Computed values

Compound	Space group	Theory	Remark	Calculated band gap Eg [eV]
radium promethium platinum oxide (Ra2PmPtO6)	No. 225	HSE06	4f levels left out	0.0
thallium gadolinium copper sulfide (TlGd2Cu3S5)	No. 63	r2SCAN	-	1.6
strontium bismuth copper sulfide (SrBi3CuS6)	No. 26	HSE06	-	1.5
SrFeTi(PO4)3	No. 161	HSE06	-	4.0
barium zinc silicide (Ba3Zn2Si4)	No. 12	r2SCAN	-	0.0
cesium lithium bismuth antimonide (Cs2Li4BiSb)	No. 25	r2SCAN+rVV10	-	1.0
tetraphosphorus heptaoxide (P4O7)	No. 14	HSE06	-	5.2
chlorine monofluoride (ClF)	No. 14	HSE06	-	3.8
TaTe2Br2	C2/m	HSE06	-	0.5
rubidium dysprosium sulfide (RbDyS2)	No. 166	r2SCAN+rVV10	4f levels left out	2.6
La3AsTe2	No. 164	HSE06	-	0.0
trirutile-type LiV2F6	-	HSE06	-	0.0
PSeS3	No. 14	HSE06	-	2.5
CsGaUO2(PO4)2	No. 2	HSE06	-	4.6
WO(SO4)2	No. 14	HSE06	-	5.5
zinc manganese nitride (Zn2MnN3)	No. 36	HSE06	-	1.5